Calculated properties

formula & space group & case & theory & calculated VBM–CBM gap [eV] \\
\hline
CoBr3 & C2/m & - & HSE06 & 2.3 \\
In$_{2}$GaSb$_{3}$ & #15 & - & BEEF-vdW & 0.0 \\
Fe14CoCd & Cmmm & -1.2% biaxial strain in the (001) plane & r2SCAN & 0.0 \\
CrAsSe & #29 & ↑↓↑↓ spin order & M06-SX & 2.0 \\